DFT results

Zr2MoRu [Fm-3m] was studied in DFT-PBE, where its total magnetic moment per atom equals 0.0 μB per atom.

TaNa2KS4 [No. 114] was studied in r²SCAN+rVV10, where its total magnetic moment per atom equals 0.0 μB per atom.

Within DFT-r2SCAN, YCaSi4 [No. 164] is found to have a total magnetic moment per atom of 0.0 μB per atom.

Within r²SCAN+rVV10, PbKHS2 [No. 8] is found to have a total magnetic moment per atom of 0.0 μB per atom.

Al2OsLi [No. 123] was studied in DFT-r2SCAN, where its total magnetic moment per atom equals 0.0 μB per atom.

Pt3Cs2Te2Se2 [No. 160] was studied in DFT-PBE, where its total magnetic moment per atom equals 0.0 μB per atom.

Within r²SCAN+rVV10, AgNaTe [No. 129] is found to have a total magnetic moment per atom of 0.0 μB per atom.

Within DFT-r2SCAN, Zn2Mg2KAs3 [No. 166] is found to have a total magnetic moment per atom of 0.0 μB per atom.